First-principles data

Crystal  Symmetry  Theory  Computed minimum direct band gap [eV]  Directionally averaged hole effective mass (harmonic mean) [m_e]
SrBa2NP  P4/mmm, tetragonal  HSE06  0.440  0.376